Computed values

Task: estimate the GGA-PBE result for trigonal ZrSiO4 (No. 150).
Answer: formation energy -2.92 eV per atom
As measured, ZrSiO4 (zircon, I41/amd) has a formation enthalpy of -2033.4 kJ/mol (298 K).

Task: estimate the r²SCAN result for tetragonal Hf3SiCN3 (No. 99).
Answer: formation energy -1.19 eV per atom

Q: What does GGA-PBE give for SrCa6Cd (P4/mmm) (remark: doubtful: it includes the strain energy of another functional's geometry)?
A: The formation energy is -0.03 eV per atom.

Q: What does PBE+D3(BJ) give for WReS3Te (P3m1)?
A: The formation energy is -0.52 eV per atom.

Task: estimate the DFT-LDA result for trigonal VGaGe2 (No. 156) (remark: doubtful: it includes the strain energy of another functional's geometry).
Answer: formation energy 0.29 eV per atom

Q: What does MACE-MPA-0 (machine-learned potential) give for rhombohedral TaTiB2 (No. 166)?
A: The formation energy is -0.53 eV per atom.

Q: What does GGA-PBE give for hexagonal AuScC (No. 186)?
A: The formation energy is 0.09 eV per atom.

Q: What does SCAN give for HgZnTe2 (P-4m2)?
A: The formation energy is -0.31 eV per atom.

Task: estimate the TPSS result for Ag4AuNiSn2 (P-4m2) (remark: doubtful: it includes the strain energy of another functional's geometry).
Answer: formation energy -0.03 eV per atom

Q: What does GGA-PBEsol give for rhombohedral CaCNBi (No. 160)?
A: The formation energy is 0.08 eV per atom.

Task: estimate the r²SCAN result for Sr2Pd2Zn (C2/c).
Answer: formation energy -0.61 eV per atom

Task: estimate the MACE-MPA-0 (machine-learned potential) result for monoclinic Al6NbTi (No. 12).
Answer: formation energy -0.42 eV per atom

Task: estimate the vdW-DF-cx result for orthorhombic BiSb3SeTe5 (No. 44) (remark: doubtful: it includes the strain energy of another functional's geometry).
Answer: formation energy -0.03 eV per atom

Task: estimate the GGA-PBEsol result for cubic CdAuMg2 (No. 225).
Answer: formation energy -0.37 eV per atom

Q: What does GGA-PBEsol give for L12 AuCu3 (Pm-3m)?
A: The formation energy is -0.03 eV per atom.
Experiment gives AuCu3 (Pm-3m) a formation enthalpy of -26.8 kJ/mol (L12).

Q: What does MACE-MPA-0 (machine-learned potential) give for tetragonal Ni2GeSi (No. 123)?
A: The formation energy is -0.21 eV per atom.

Task: estimate the MACE-MPA-0 (machine-learned potential) result for cubic PtNbSi (No. 216).
Answer: formation energy -0.44 eV per atom

Q: What does GGA-PBEsol give for orthorhombic MoVGeSi3 (No. 38)?
A: The formation energy is -0.46 eV per atom.

Task: estimate the r²SCAN result for monoclinic HfGe3Si2N8 (No. 6).
Answer: formation energy -0.71 eV per atom

Task: estimate the DFT-LDA result for rhombohedral BiSbTe3 (No. 160) (remark: doubtful: it includes the strain energy of another functional's geometry).
Answer: formation energy -0.15 eV per atom

Task: estimate the r²SCAN+D3(BJ) result for rhombohedral SnMgSSe (No. 160) (remark: doubtful: it includes the strain energy of another functional's geometry).
Answer: formation energy -0.97 eV per atom

Task: estimate the GGA-PBE result for Ca4Ni19In5 (Pm).
Answer: formation energy -0.17 eV per atom

Q: What does GGA-PBEsol give for orthorhombic NbTaP2 (No. 25) (remark: doubtful: it includes the strain energy of another functional's geometry)?
A: The formation energy is -1.06 eV per atom.

Q: What does GGA-PBEsol give for tetragonal CuPbTe2 (No. 123)?
A: The formation energy is 0.08 eV per atom.